formula & symmetry & case & method & density of states within about 0.2 eV of the Fermi energy [states/eV per atom] \\
\hline
Ag & R-3m & (0001) surface, 21.0 Å film & PBE & 0.300 \\